Simulation summary

ωB97M-V//ωB97X-D3(BJ) predicts that gaseous SiFI2 (name: fluorodiiodosilyl radical) (remark: not checked against measurements) has a vertical ionization energy of 8.45 eV, a vertical electron affinity of 2.24 eV, an adiabatic electron affinity of 3.23 eV and an anion vertical detachment energy of 3.70 eV.
r2SCAN+rVV10 predicts that one Ta atom on a free-standing pristine HfSe2 monolayer with the octahedral 1T structure (at the transition state for passing through) has a deformation energy of the sheet of 4.96 eV.
DFT (LDA) gives tetragonal (P42/nmc) ZrO2 with Y on 6.25% of the cation sites, Sc on 6.25% of the cation sites and compensating vacancies on 3.12% of the O sites (stress-free, one quasi-random Zr28Y2Sc2O62 cell) (remark: not checked against measurements) a calculated band gap (counting any defect levels) of 3.88 eV.
DFT-r2SCAN gives an O atom (bonded to 3 In and 1 Ga; 2.82 Å from the defect) at interstitial H (charge -1; as a hydroxyl; nearest metals In at 2.5 Å, In at 2.5 Å, In at 2.8 Å, In at 3.0 Å and In at 3.1 Å) in amorphous ternary oxide containing indium and gallium in a mole ratio of 3 to 1 (remark: such values missed their lab check; a learned potential made the glass; it may ionize in a larger cell; metals trap two of the electrons, and in HSE06 such forms are almost never as stable as charge +1; includes a lasting rearrangement of the glass) a quadrupole coupling C_Q of ¹⁷O of -2.70 MHz and a field-gradient asymmetry η of 0.69.